First-principles data

- Be₄SeS₃ (#215): HSE06@PBE computed lowest direct bandgap 3.595 eV